First-principles data

- tetragonal Hf$_{2}$Pd$_{2}$In (P4/mbm, tetragonal): r2SCAN electronic DOS at the Fermi energy 0.47 per eV per atom